{"compound": "AgGaSe2 (silver selenogallate)", "space_group": "P42/m", "system": "on the lattice of AuGaSe2", "method": "DD-PBE0", "theoretical energy gap [eV]": 3.50, "expt.": "unstrained AgGaSe2 (chalcopyrite, I-42d): band gap 1.82 eV"}
{"compound": "Li4ZrS4", "space_group": "I-42m", "method": "hybrid DFT (HSE06)", "theoretical direct band gap [eV]": 4.349}
{"compound": "Na3AsS4 (sodium tetrathioarsenate)", "space_group": "I-43m", "method": "r2SCANh", "cell volume per atom [Å3/atom]": 21.7}
{"compound": "BaMgAg2", "space_group": "R-3m", "method": "hybrid DFT (HSE06)", "N(E) within ~0.2 eV of E_F [states/eV per atom]": 0.463, "average band velocity magnitude at E_F [10⁵ m/s]": 7.129, "isotropic shear modulus μ (Hill approximation) [GPa]": 15.31, "Young's modulus (Voigt–Reuss–Hill average) [GPa]": 39.45, "stiffness matrix element C11 [GPa]": 63.37, "stiffness matrix element C12 [GPa]": 27.63}